{"formula": "P2S3Ti3", "sg": "P-62m", "xc": "r²SCAN", "remark": "doubtful: it includes the strain energy of another functional's geometry", "heat of formation [eV atom⁻¹]": -1.02}
{"formula": "TiMo", "sg": "Pm-3m", "xc": "r²SCAN", "remark": "doubtful: it includes the strain energy of another functional's geometry", "heat of formation [eV atom⁻¹]": 0.02}
{"formula": "HfMgO6SrTi", "sg": "Pmm2", "xc": "GGA-PBEsol", "heat of formation [eV atom⁻¹]": -3.14}
{"formula": "In2AuSb3", "sg": "Cm", "case": "P1 order", "xc": "RPBE", "remark": "doubtful: it includes the strain energy of another functional's geometry", "heat of formation [eV atom⁻¹]": 0.07}
{"formula": "BInSb2", "sg": "P-4m2", "xc": "GGA-PBEsol", "heat of formation [eV atom⁻¹]": 0.40}
{"formula": "AsAu3Se4", "sg": "I-42m", "xc": "PET-OMat-S (machine-learned potential)", "heat of formation [eV atom⁻¹]": 0.04}
{"formula": "iron monosulfide (FeS)", "sg": "P4/nmm", "xc": "PET-OMat-S (machine-learned potential)", "remark": "doubtful: it includes the strain energy of another functional's geometry", "heat of formation [eV atom⁻¹]": -0.52, "experimental value": "FeS (troilite, P-62c): formation enthalpy = -100 kJ/mol (298.15 K)"}
{"formula": "Ba2MnMoO6", "sg": "I4/mmm", "xc": "LDA", "remark": "not the ground state; doubtful: it includes the strain energy of another functional's geometry", "heat of formation [eV atom⁻¹]": -2.81}